Calculated properties

Q: What does r²SCAN+rVV10 give for the band of the O-H stretch of weakly hydrogen-bonded OH bonded to Si (4 modes per cell) at the reacting site before the step O-MoOCl3* + NH3 → O-MoOCl2(NH2)* + HCl (earlier: MoOCl4 binds at O-H and loses Cl as HCl) on α-cristobalite SiO2(101) surface with 4.9 single silanol groups per nm² (cell covering 1.6 square nanometres)?
A: The mean length of the stretching bonds is 0.964 Å, the Cartesian force constant between the bond's two atoms (along the bond) is 48.6 eV/Å² and the hydrogen-bond length from H to Cl or O is 2.53 Å.

Task: estimate the r²SCAN+rVV10 result for the band of the Hf-O stretch of O bonded to Hf and Mo (mixed with the skeletal bend at Mo bonded to five O; the lower in wavenumber of 2 such; 3 modes per cell) at the reacting site after the step O-MoO2Cl* + H2O → O-MoO2(OH)* + HCl (earlier: MoO2Cl2 binds at O-H and loses Cl as HCl) on hydroxylated (-111) surface of monoclinic HfO2 with 2.3 terminal OH/nm² and 2.3 bridging OH/nm² (cell covering 1.3 square nanometres) (remark: such values missed their lab check in r2SCAN+rVV10; the product may have lower forms; less sure, as it couples to atoms that were held).
Answer: harmonic wavenumber of the band's lowest mode 345 cm-1 and harmonic wavenumber of the band's highest mode 392 cm-1

Q: What does HSE06 hybrid DFT give for interstitial H near the SiO2/Al0.25Ga0.75N interfaces on both polar faces (1.5 Å inside a-SiO2, from interface 1, the metal face (0001) of Al0.25Ga0.75N against SiO2, bonded to 1 O in the +1 charge state and to 1 Ga in the -1 state) (remark: one site in one model; the H stays a proton, with its electrons on the stack's own atoms; this method missed its lab check)?
A: The effective correlation energy U (charge 0) is -1.76 eV.

Q: What does DLPNO-CCSD(T)/CBS//B3LYP-D4 plus ωB97M-V/SMD solvation give for the aqueous-phase reaction between CH3C(O)OOH and SiF3(CH2SiH3) forming CH3COOH and SiF3(OCH2SiH3) (undissociated species, c = 1 mol/L, pure H2O as implicit solvent only) (remark: checked against only a few measurements)?
A: The Gibbs energy of reaction at 25 °C is -301.3 kJ/mol.

Q: What does rev-vdW-DF2 give for an ordered monolayer of the phosphonic acid C12H27O3P (R-PO(OH)2 → RPO3H* + H*, R = dodecyl, H* on a surface anion) on bare β-Ga2O3(010) (1.46 molecules per nm², 1 per cell) (remark: this kind of calculation missed its lab check; protons moved, so the layer isn't quite the equation's product)?
A: The monolayer thickness (from the uncoated surface's top atom to the molecules', not counting H) is 6.4 Å.

Q: What does HSE06 hybrid DFT give for B_Al–Li_Al in aluminum nitride (charge 0, spin 1, about C1 symmetry, nucleus: Li with 4 N at 1.89 to 2.33 Å, part of the defect, 2.33 Å from the atom with the most spin)?
A: The isotropic ⁷Li hyperfine coupling a is -6.61 MHz, the axial ⁷Li hyperfine coupling b (A∥ = a + 2b) is -1.42 MHz, the quadrupole coupling eQVzz/h of ⁷Li is 0.43 MHz, the field-gradient asymmetry η is 0.43, the net spin on the atom (in its Voronoi cell) is 0.060 electrons and the net s spin on the atom (in its PAW sphere) is -0.001 electrons.

Q: What does RPBE give for boron at the coincidence-site-lattice interface between copper (111) and tantalum-terminated rock-salt TaN(111) (solute coverage 1 atom per 0.72 nm², 13:9 coincidence cell, 13.9° rotation, TaN strained -2.3% and -2.3%) (remark: not checked against measurements; an idealized interface, with no sites tried inside the TaN; the partner has distorted)?
A: The segregation energy from an interstitial site in bulk Cu (negative if bound) (most stable site) is -1.34 eV.

Task: estimate the LAK on r²SCAN geometries result for GaN (space group P6_3mc) doped with 6.1×10²⁰ cm⁻³ of Bi replacing 1.39% of the N atoms (without spin-orbit coupling, periodic arrangement of neutral dopant atoms, undoped bulk r2SCAN cell dimensions) (remark: not checked against measurements).
Answer: calculated mean energy of the impurity band in the gap (above the valence band edge) 1.02 eV, calculated bottom of the impurity band in the gap (above the valence band edge) 0.91 eV, calculated top of the impurity band in the gap (above the valence band edge) 1.12 eV, filling of the impurity band in the gap 100 %, share on Bi of the impurity band in the gap 34 % and share on Bi's neighbors of the impurity band in the gap 19 %